Zr-Pt compound Zr₃Pt₂ (space group P3̄m1, no. 164) | DFT (PBEsol) | second-order elastic constant C33 135.1 GPa | second-order elastic constant C44 21.35 GPa | ν_VRH 0.469
yttrium zirconium antimonide YZrSb (space group P4/nmm, no. 129) | DFT (PBEsol) | second-order elastic constant C33 170.8 GPa | second-order elastic constant C44 46.93 GPa | ν_VRH 0.300
MgNi3Ag2 (space group P-3m1) | hybrid DFT (HSE06) | second-order elastic constant C33 226.0 GPa | second-order elastic constant C44 34.28 GPa | ν_VRH 0.356 | polycrystalline longitudinal sound velocity 4.546 km/s | transverse acoustic velocity vT in polycrystalline form 2.150 km/s | Debye temperature (elastic) 300.4 K
CaIrRuGe2 (space group I-4m2) | hybrid DFT (HSE06) | second-order elastic constant C33 186.9 GPa | second-order elastic constant C44 53.81 GPa | ν_VRH 0.262 | polycrystalline longitudinal sound velocity 4.971 km/s | transverse acoustic velocity vT in polycrystalline form 2.824 km/s | Debye temperature (elastic) 357.3 K
Ag2GaAlO4 (space group P-3m1) | DFT (PBEsol) | second-order elastic constant C33 467.9 GPa | second-order elastic constant C44 17.84 GPa | ν_VRH 0.346
LaZrAu2Ge2 (space group P-3m1) | hybrid DFT (HSE06) | second-order elastic constant C33 114.9 GPa | second-order elastic constant C44 48.69 GPa | ν_VRH 0.319 | polycrystalline longitudinal sound velocity 4.020 km/s | transverse acoustic velocity vT in polycrystalline form 2.074 km/s | Debye temperature (elastic) 250.1 K
Zr-Au compound Zr₄Au (space group I4/mmm, no. 139) | DFT (PBEsol) | second-order elastic constant C33 143.0 GPa | second-order elastic constant C44 62.93 GPa | polarization-averaged intraband plasma energy 3.390 eV | c-axis unscreened plasma energy 3.072 eV | product of resistivity and electron mean free path, averaged over directions 16.79 10⁻¹⁶ Ω m² | (ρλ)_ab 15.17 10⁻¹⁶ Ω m²
barium ruthenium copper germanide BaRuCuGe₂ (space group I4̄m2, no. 119) | DFT (PBEsol) | second-order elastic constant C33 68.02 GPa | second-order elastic constant C44 46.29 GPa | polarization-averaged intraband plasma energy 3.370 eV | free-carrier plasma energy in the ab plane 3.856 eV | c-axis unscreened plasma energy 2.081 eV | product of resistivity and electron mean free path, averaged over directions 17.98 10⁻¹⁶ Ω m²